Simulation summary

Ti4Ca4O11(010) surface (P1) | r2SCAN+rVV10 | surface formation energy: 1.29 J m-2
PaErO4 (P4/mmm) | DFT (r2SCAN) | ρ_calc: 10.14 g/cm^3 | energy relative to competing phases: -154 meV atom⁻¹